DFT results

derived from AMSET without the carriers' screening of phonons (r²SCAN's bands fitted to HSE06's, with spin-orbit coupling), and from the phonons' Boltzmann equation (r²SCAN+U) predicts that Sr$_4$Cu$_2$O$_7$ in P2$_1$/c has a peak n-type ZT at 600 K with the lattice thermal conductivity scaled from 300 K of 0.0325.

derived from AMSET without the carriers' screening of phonons (r²SCAN's bands fitted to HSE06's, with spin-orbit coupling), and from the phonons' Boltzmann equation (r²SCAN+rVV10) predicts that AgZn$_2$GaSe$_2$S$_2$ in Cm has a peak n-type ZT at 600 K with the lattice thermal conductivity scaled from 300 K of 0.236.